Computed values

HSE06 on r2SCAN geometries predicts that a Zn atom (bonded to 4 O; 3.22 Å from the defect) at an O vacancy holding one H (charge -1; as H on metal; the missing O was bonded to 2 In and 1 Ga; nearest metals Ga at 1.5 Å, In at 1.8 Å, In at 2.3 Å, Zn at 3.1 Å and Zn at 3.2 Å) in a-InGaZnO₄ obtained at a quenching rate of 3 K ps⁻¹ (remark: such values missed their lab check; a learned potential made the glass; it may ionize in a larger cell; metals trap two of the electrons, and in HSE06 such forms are almost never as stable as charge +1) has a ⁶⁷Zn quadrupolar coupling constant C_Q of 43.4 MHz. r2SCAN+rVV10 gives adsorbed NH₂ on bare Ru(0001) (adsorbed without dissociation, 0.99/nm²) a closest bonding distance of adsorbate N to surface Ru of 2.11 angstrom and a largest N-H bond length change upon adsorption of -0.010 angstrom. LDA predicts that wurtzite Al0.75Sc0.25N with Be on 12.5% of the cation sites and compensating vacancies on 4.17% of the N sites (stress-free, one quasi-random Al30Sc12Be6N46 cell, single domain) (remark: not checked against measurements; functionals disagree widely) has a 33 component of the piezoelectric stress tensor e of 2.58 C/m2. CCSD(T)//ωB97X-D3(BJ) predicts that dissociative ionization of gaseous IrF(CO)₂ into Ir(CO)₂ + F⁺ + 2 e⁻ by electron impact (remark: not checked against measurements) has a thermodynamic threshold energy at 0 K of 22.05 eV. PBEsol ΔSCF on HSE06 geometries gives an Al atom (bonded to 3 O at 1.84 to 1.86 Å and 1 Zr at 3.18 Å; 1.6 Å from the defect's centre; 0.2 Å into the amorphous ZrO2 from the interface) at an O vacancy (charge 0; 1.7 Å into the amorphous ZrO2 from the interface) in a stack of ZrO₂ on Al₂O₃ (both amorphous) (remark: atoms' shifts narrowly missed their lab check; one small model of the interface; the frozen core made Al's shifts 12% off in test molecules; includes this model's interface dipole) an Al 2p binding energy shift relative to the average inside the defect-free amorphous Al₂O₃ of -0.62 eV, an initial-state term of the Al 2p XPS chemical shift, measured from the mean peak position within the amorphous Al₂O₃ layer of the model without the defect of 0.35 eV and a screening contribution to the Al 2p binding-energy shift with respect to the average inside the a-Al₂O₃ without the defect of -0.97 eV. HSE06 on r2SCAN geometries predicts that an O atom (bonded to 4 In; 3.09 Å from the defect) at an O vacancy holding one H (charge +1; as H on metal; the missing O was bonded to 4 In; nearest metals In at 1.9 Å, In at 2.2 Å, In at 2.3 Å, In at 2.5 Å and In at 3.7 Å) in amorphous In2O3 (remark: such values missed their lab check; a learned potential made the glass) has a ¹⁷O C_Q of -2.46 MHz. RPBE on rescaled r2SCAN geometries predicts that a freestanding 1.18 nm (001) film of niobium arsenide (space group I4₁md) (8 atomic layers thick, inequivalent surfaces, Nb termination on top, T = 300 K, current ∥ the more conductive in-plane ⟨100⟩ axis) (remark: not checked against measurements) has a width-normalized ballistic conductance of 4.77 G₀/nm, a ballistic conductance per unit cross-sectional area of 0.311 ×10¹⁵ S/m², a ballistic conductance per unit area normalised by its bulk value of 5.82, a conductivity normalised by its bulk value at the same constant τ of 3.90 and a G↑/(G↑ + G↓) in the ballistic limit (↑ = majority spin) of 51 %. r2SCAN predicts that a zirconium substitutional on aluminum in zinc-blende aluminum phosphide (space group F4̄3m) has a Bader charge on Zr for defect charge state q = +1 of 1.89 e.